Computed values

MgPb [Pmma], +2% axial strain in the [010] direction
functional: r²SCAN
density of states within about 0.2 eV of the Fermi level: 0.399 states/eV per atom
mean Fermi velocity: 12.35 10⁵ m/s

K3NiCrO4 [Cmcm]
functional: PBE+U
lattice constant a: 6.230 Å
lattice constant b: 9.242 Å
lattice constant c: 10.87 Å